Calculated properties

| Formula | Space group | System | Method | Remark | ¹⁷O quadrupole coupling constant [MHz] | Local spin population from Voronoi analysis [electrons] |
|---|---|---|---|---|---|---|
| theta-Al2O3 | C2/m | Si on Al's site, charge 0, spin 1/2, on the Al site with 4 O at a mean 1.77 Å, about C1 symmetry, nucleus: O with 1 Si at 1.75 Å and 3 Al at 1.99 to 2.07 Å, 1.75 Å from the atom with the most spin | r²SCAN on HSE06 geometries | this charge is never the stable one | -2.92 | 0.076 |